DFT results

r²SCAN run on CuI in F-43m, in shear on (111) along [11-2], other stresses relaxed finished: d(Cu–I) of the most stretched bond at shear strain γ = 17.5% = 2.625 Å, d(Cu–I) of the most stretched bond at shear strain γ = 21% = 2.633 Å, d(Cu–I) of the most stretched bond at shear strain γ = 24.5% = 2.643 Å, d(Cu–I) of the most stretched bond at shear strain γ = 28% = 2.655 Å, d(Cu–I) of the most stretched bond at shear strain γ = 31.5% = 2.669 Å, d(Cu–I) of the most stretched bond at shear strain γ = 35% = 2.685 Å